{"formula": "Ni3Y4CsC9", "sg": "Pmn2_1, No. 31", "xc": "DFT (r2SCAN)", "remark": "the crystal is unstable", "energy given off on taking up solid Mg [eV per Mg atom]": 0.03}
{"formula": "hexagonal YGa2(10-11)/perovskite CaSnO3(001) interface", "xc": "r²SCAN+rVV10", "remark": "this method failed a lab check: work of separation", "work of separation [J/m²]": 2.07}
{"formula": "hexagonal MoTe2(0001)/orthorhombic AlGaN2(010) [wurtzite (10-10)] interface", "xc": "r²SCAN+rVV10", "work of separation [J/m²]": 0.485, "shortest distance across [Å]": 3.37, "interface dipole [eV]": -0.205}
{"formula": "hexagonal WN(0001)/cubic Li2Te(111) interface", "xc": "r²SCAN+rVV10", "remark": "this method failed a lab check: work of separation", "work of separation [J/m²]": 1.16}
{"formula": "hexagonal ZrB2(0001) contact to hexagonal AlN(11-20), lattice match 4", "xc": "r²SCAN+rVV10 with HSE06 band edges", "remark": "this method failed a lab check: a barrier's change between two metals on one substrate", "electron barrier [eV]": 2.32, "hole barrier [eV]": 3.32}
{"formula": "Ni2BeZn", "sg": "P4/mmm", "xc": "DFT (r2SCAN)", "formation energy [eV per atom]": -0.35}
{"formula": "cubic BaF2(110)/tetragonal HfO2(100) interface", "xc": "r²SCAN+rVV10", "work of separation [J/m²]": 1.03, "shortest distance across [Å]": 2.06, "interface dipole [eV]": -0.902}
{"formula": "In0.0625Ga0.9375As0.6875P0.3125/AlAs0.375P0.625 on GaAs(001)", "xc": "HSE06+SOC", "electron barrier from the first layer into the second [eV]": -0.249, "hole barrier from the first layer into the second [eV]": 0.670, "calculated first layer's gap [eV]": 1.47, "calculated second layer's gap [eV]": 1.90}
{"formula": "rhombohedral CdCl2(0001)/cubic BaSe(100) interface, lattice match 2", "xc": "r²SCAN+rVV10", "work of separation [J/m²]": 0.243, "shortest distance across [Å]": 3.60, "interface dipole [eV]": -0.0633}
{"formula": "cubic BaSe(100)/palmierite-type Ba3V2O8(01-12) interface", "xc": "r²SCAN+rVV10", "work of separation [J/m²]": 0.524, "shortest distance across [Å]": 2.62, "interface dipole [eV]": 0.572}
{"formula": "trigonal Ni2In3(01-11)/cubic SrHg(110) interface", "xc": "r²SCAN+rVV10", "work of separation [J/m²]": 1.57, "shortest distance across [Å]": 2.70, "contact potential [eV]": 1.34}
{"formula": "hexagonal CdS(10-10)/monoclinic CuNbO3(110) interface", "xc": "r²SCAN+rVV10", "work of separation [J/m²]": 0.708, "shortest distance across [Å]": 2.38, "interface dipole [eV]": 0.0117}
{"formula": "MoSi2(110)–MoSe2 monolayer interface", "xc": "r²SCAN+rVV10 with HSE06 band edges", "remark": "this method failed a lab check: a barrier's change between two contacts, against spectra", "electron barrier [eV]": 0.540, "hole barrier [eV]": 1.26}
{"formula": "FeMn2B2", "sg": "I-4m2, No. 119", "xc": "DFT (r2SCAN)", "volume [Å³ per atom]": 9.1}
{"formula": "In0.25Ga0.75N/Al0.5625Ga0.4375N interface, pseudomorphic on GaN(0001)", "xc": "HSE06+SOC", "electron barrier from the first layer into the second [eV]": 1.32, "calculated first layer's gap [eV]": 2.30, "calculated second layer's gap [eV]": 4.22}
{"formula": "F-43m InAs(110) on F-43m SiC(110)", "xc": "r²SCAN+rVV10 with HSE06 band edges", "valence offset (film less substrate) [eV]": 1.07, "conduction offset (film less substrate) [eV]": -0.858}
{"formula": "cubic TaN(100) contact to perovskite GdGaO3(001)", "xc": "r²SCAN+rVV10 with HSE06 band edges", "remark": "this method failed a lab check: a barrier's change between two metals on one substrate; 4f levels left out", "electron barrier [eV]": 1.34, "hole barrier [eV]": 4.48}
{"formula": "SnIn2ZnP4", "sg": "I-42m, No. 121", "xc": "hybrid DFT (HSE06)", "least vertical distance from the electrons' band to the next, near its edge, in HSE06, up to 5 eV [eV]": 0.67}
{"formula": "tetragonal YSi2(001)/orthorhombic Sr2Ta2O7(010) interface", "xc": "r²SCAN+rVV10", "shortest distance across [Å]": 1.77, "interface dipole [eV]": 1.23}
{"formula": "rhombohedral MoB2(10-14)/cubic ZnSe(110) interface", "xc": "r²SCAN+rVV10", "shortest distance across [Å]": 2.07, "interface dipole [eV]": 0.385}
{"formula": "hexagonal Ta2AlC(0001)/cubic BAs(110) interface", "xc": "r²SCAN+rVV10", "remark": "this method failed a lab check: work of separation", "work of separation [J/m²]": 3.32}
{"formula": "orthorhombic Si2N2O(110)/cubic Si(110) heterostructure, lattice match 2", "xc": "r²SCAN+rVV10 with HSE06 band edges", "valence offset (film less substrate) [eV]": -2.59, "conduction offset (film less substrate) [eV]": 2.95}
{"formula": "cubic KMgF3(100)/tetragonal BaO2(001) heterostructure, lattice match 2", "xc": "r²SCAN+rVV10 with HSE06 band edges", "valence offset (film less substrate) [eV]": -3.56, "conduction offset (film less substrate) [eV]": 2.38}
{"formula": "rock-salt NaI(100)/cubic BaS(100) interface", "xc": "r²SCAN+rVV10", "work of separation [J/m²]": 0.561, "shortest distance across [Å]": 2.95, "interface dipole [eV]": 1.27}
{"formula": "tetragonal Li2CN2(101)/InSe(0001) [P6_3/mmc] heterostructure", "xc": "r²SCAN+rVV10 with HSE06 band edges", "valence offset (film less substrate) [eV]": 0.406, "conduction offset (film less substrate) [eV]": 4.20}
{"formula": "Zn2BeP2", "sg": "P1, No. 1", "xc": "DFT (r2SCAN)", "net magnetic moment [μB per atom]": 0.00}
{"formula": "hexagonal Ho(0001) contact to cubic BaSe(100)", "xc": "r²SCAN+rVV10 with HSE06 band edges", "remark": "this method failed a lab check: a barrier's change between two metals on one substrate; 4f levels left out", "electron barrier [eV]": 0.0656, "hole barrier [eV]": 2.60}
{"formula": "orthorhombic perovskite NaMgF3(010)/orthorhombic Bi2TeO6(010) heterostructure", "xc": "r²SCAN+rVV10 with HSE06 band edges", "valence offset (film less substrate) [eV]": -2.47, "conduction offset (film less substrate) [eV]": 4.18}
{"formula": "cubic TiW(100) [bcc (100)]/tetragonal Ni3P(110) interface, lattice match 2", "xc": "r²SCAN+rVV10", "work of separation [J/m²]": 3.83, "shortest distance across [Å]": 2.36, "contact potential [eV]": -1.07}
{"formula": "InZn2Mg2NS4", "sg": "Pca2_1, No. 29", "case": "carriers: electrons", "xc": "HSE06 with spin-orbit coupling where it matters, over all directions", "mean electron effective mass [electron masses]": 0.30}
{"formula": "Fm-3m SrO(100) on Fm-3m MnS(100)", "xc": "r²SCAN+rVV10", "work of separation [J/m²]": 1.11, "shortest distance across [Å]": 2.14, "interface dipole [eV]": -2.98}
{"formula": "HfPbCa2O6", "sg": "P2_1/c, No. 14", "xc": "G₀W₀@r²SCAN (with r²SCAN's spin-orbit coupling added)", "calculated least direct gap by G0W0 with spin-orbit coupling [eV]": 4.48, "calculated excess of the least direct gap over the band gap by G0W0 with spin-orbit coupling [eV]": 0.15}